With r2SCAN on HSE06 geometries, we obtain for interstitial H in ZrSiO4 in I41/amd (charge 0, spin 1/2, about C1 symmetry, nucleus: O with 1 H at 0.99 Å, 1 Si at 1.69 Å and 2 Zr at 2.32 to 2.46 Å, 2.32 Å from the atom with the most spin) (remark: this charge is never the stable one) a CQ(¹⁷O) of -5.91 MHz and an atomic spin population (Voronoi partitioning) of 0.025 electrons.

Calculations on Nb at the Hf position (Nb_Hf) in m-HfO2 (charge 0, spin 1/2, about C1 symmetry, nucleus: O with 1 Nb at 2.00 Å and 2 Hf at 2.07 to 2.13 Å, 2.0 Å from the atom with the most spin) with PBEsol on HSE06 geometries (remark: the sign means little, as η is near 1) yield a CQ(¹⁷O) of 1.38 MHz.

Calculations on Ni at the Sn position (Ni_Sn) in tetragonal rutile SnO2 (charge +1, spin 1/2, about C2v symmetry, nucleus: O with 1 Ni at 1.91 Å and 2 Sn at 2.09 to 2.11 Å, 2.66 Å from the atom with the most spin, mean of 4 alike) with r2SCAN on HSE06 geometries yield a CQ(¹⁷O) of 8.15 MHz and an atomic spin population (Voronoi partitioning) of 0.040 electrons.

Calculations on F on O's site next to Li on Ga's site in beta-Ga2O3 in C2/m (charge +2, spin 3/2, on the Ga site with 4 O at a mean 1.84 Å and the O site with 4 Ga at a mean 2.01 Å, about Cs symmetry, nucleus: O with 3 Ga at 1.86 to 1.97 Å, 4.91 Å from the atom with the most spin, mean of 2 alike) with r2SCAN on HSE06 geometries (remark: the ground state is unsure) yield a CQ(¹⁷O) of 2.71 MHz and an atomic spin population (Voronoi partitioning) of 0.166 electrons.

Calculations on Al on In's site next to Mo on In's site in bixbyite In2O3 in Ia-3 (charge +1, spin 1, on the In site with 6 O at a mean 2.18 Å and the In site with 6 O at a mean 2.19 Å, about C1 symmetry, nucleus: O with 1 Mo at 2.01 Å, 1 Al at 2.15 Å and 2 In at 2.25 to 2.28 Å, 2.01 Å from the atom with the most spin) with PBEsol on HSE06 geometries (remark: not a gapped ground state in this method; the sign means little, as η is near 1) yield a CQ(¹⁷O) of -2.65 MHz.

Calculations on an interstitial H atom adjacent to N at the O position (H_i–N_O) in C-type Y2O3 (charge +1, spin 1/2, about C1 symmetry, nucleus: O with 4 Y at 2.25 to 2.34 Å, 3.02 Å from the atom with the most spin) with r2SCAN on HSE06 geometries (remark: this charge is never the stable one) yield a CQ(¹⁷O) of -1.19 MHz and an atomic spin population (Voronoi partitioning) of 0.018 electrons.

Calculations on Au at the Zr position (Au_Zr) in baddeleyite (ZrO2) (charge 0, spin 1/2, about C1 symmetry, nucleus: O with 3 Zr at 2.08 to 2.18 Å, 2.71 Å from the atom with the most spin) with r2SCAN on HSE06 geometries (remark: this charge is never the stable one) yield a CQ(¹⁷O) of 0.94 MHz and an atomic spin population (Voronoi partitioning) of 0.025 electrons.

With r2SCAN on HSE06 geometries, we obtain for an interstitial H atom adjacent to Ag at the Zn position (H_i–Ag_Zn) in wurtzite ZnO in P6_3mc, hexagonal (charge +1, spin 1/2, about Cs symmetry, nucleus: O with 4 Zn at 1.96 to 2.04 Å, 3.09 Å from the atom with the most spin) (remark: sensitive to the k-mesh) a CQ(¹⁷O) of 0.47 MHz and an atomic spin population (Voronoi partitioning) of 0.014 electrons.

With r2SCAN on HSE06 geometries, we obtain for an interstitial Cu atom adjacent to La at the Al position (Cu_i–La_Al) in sapphire (Al2O3) (charge 0, spin 1/2, about C1 symmetry, nucleus: O with 4 Al at 1.85 to 1.99 Å, 2.4 Å from the atom with the most spin) (remark: this charge is never the stable one) a CQ(¹⁷O) of 2.31 MHz and an atomic spin population (Voronoi partitioning) of 0.056 electrons.

Calculations on Ge on Si's site next to interstitial Na in α-quartz SiO2 in P3221 (charge 0, spin 1/2, about C1 symmetry, nucleus: O with 1 Si at 1.60 Å, 1 Ge at 1.85 Å and 1 Na at 2.19 Å, 1.85 Å from the atom with the most spin) with r2SCAN on HSE06 geometries (remark: this charge is never the stable one) yield a CQ(¹⁷O) of -5.85 MHz and an atomic spin population (Voronoi partitioning) of 0.030 electrons.

With r2SCAN on HSE06 geometries, we obtain for an interstitial H atom adjacent to Y at the La position (H_i–Y_La) in hexagonal La2O3 (charge 0, spin 1/2, about Cs symmetry, nucleus: O with 4 La at 2.36 to 2.44 Å and 1 H at 2.45 Å, 2.45 Å from the atom with the most spin, mean of 2 alike) (remark: this charge is never the stable one) a CQ(¹⁷O) of -0.45 MHz and an atomic spin population (Voronoi partitioning) of 0.061 electrons.

Calculations on Ta at the Hf position adjacent to Sr at the Hf position (Ta_Hf–Sr_Hf) in HfZrO4 in Pc, monoclinic (polar orthorhombic phase, Hf and Zr in alternate (001) planes, charge -2, spin 1/2, about C1 symmetry, nucleus: O with 2 Zr at 2.09 to 2.12 Å, 1 Ta at 2.14 Å and 1 Sr at 2.33 Å, 2.14 Å from the atom with the most spin) with r2SCAN on HSE06 geometries yield a CQ(¹⁷O) of 2.28 MHz and an atomic spin population (Voronoi partitioning) of 0.037 electrons.

With r2SCAN on HSE06 geometries, we obtain for O at the N position adjacent to O at the N position (O_N–O_N) in h-BN in P6_3/mmc, hexagonal (at the measured lattice, charge +1, spin 1/2, about Cs symmetry, nucleus: O with 3 B at 1.45 to 1.56 Å, part of the defect, 1.56 Å from the atom with the most spin, mean of 2 alike) a CQ(¹⁷O) of 5.40 MHz and an atomic spin population (Voronoi partitioning) of 0.052 electrons.

Calculations on F on O's site next to Y on Hf's site in HfSiO4 in I41/amd (charge +1, spin 1/2, about Cs symmetry, nucleus: O with 1 Si at 1.60 Å and 2 Hf at 2.14 to 2.30 Å, 2.66 Å from the atom with the most spin, mean of 2 alike) with PBEsol on HSE06 geometries (remark: the sign means little, as η is near 1) yield a CQ(¹⁷O) of -2.00 MHz.

Calculations on an O vacancy adjacent to Mg at the Ti position (V_O–Mg_Ti) in rutile TiO2 (charge +1, spin 1/2, about C1 symmetry, nucleus: O with 3 Ti at 1.92 to 2.10 Å, 2.59 Å from the atom with the most spin) with HSE06 (remark: this charge is never the stable one; the sign means little, as η is near 1) yield a CQ(¹⁷O) of -1.81 MHz and a quadrupolar asymmetry parameter ηQ of 0.96.

With r2SCAN on HSE06 geometries, we obtain for Pd at the Mg position (Pd_Mg) in rocksalt MgO (charge 0, spin 1, about Oh symmetry, nucleus: O with 5 Mg at 2.04 to 2.11 Å and 1 Pd at 2.20 Å, 2.2 Å from the atom with the most spin, mean of 6 alike) a CQ(¹⁷O) of -2.32 MHz and an atomic spin population (Voronoi partitioning) of 0.106 electrons.

With r2SCAN on HSE06 geometries, we obtain for N at the O position adjacent to Al at the Ge position (N_O–Al_Ge) in alpha-quartz GeO2 (charge 0, spin 1, about C1 symmetry, nucleus: O with 2 Ge at 1.74 Å, 3.05 Å from the atom with the most spin) a CQ(¹⁷O) of -7.29 MHz and an atomic spin population (Voronoi partitioning) of 0.013 electrons.

Calculations on Cd at the Ti position (Cd_Ti) in antiferrodistortive SrTiO3 (charge -1, spin 1/2, about C1 symmetry, nucleus: O with 1 Ti at 1.79 Å, 1 Cd at 2.15 Å and 4 Sr at 2.62 to 2.99 Å, 4.87 Å from the atom with the most spin) with r2SCAN on HSE06 geometries (remark: this charge is never the stable one; some of the distortion may be the host's own) yield a CQ(¹⁷O) of -0.98 MHz and an atomic spin population (Voronoi partitioning) of 0.016 electrons.